| compound | case | method | remark | electric quadrupole coupling constant C_Q of the O-17 nucleus [MHz] |
|---|---|---|---|---|
| low-density amorphous InGaZnO4 (5.53 g/cm³) | O atom (bonded to 1 In, 1 Ga and 1 Zn at 1.84 to 2.10 Å), defect-free, melt-quenched sample 3 | HSE06 on r2SCAN geometries | such values missed their lab check; a learned potential made the glass | 5.83 |